Crystal; System; Method; Remark; d(S–C) [angstrom]; Shortest S(adsorbate)–Co(surface) bond length [angstrom]; Maximum bond length r_max(S–Co_surf) [angstrom]; Height relative to the topmost heavy atom of the surface before adsorption [angstrom]
clean Co(0001); "S atom (in CH3S; bonded to C, and to 3 Co of the surface) of reacted MeSH (split into CH3S (on Co) and H (on Co)), surface coverage 1.19 nm⁻²"; r2SCAN+rVV10; other products may be lower; 1.83; 2.17; 2.22; 1.7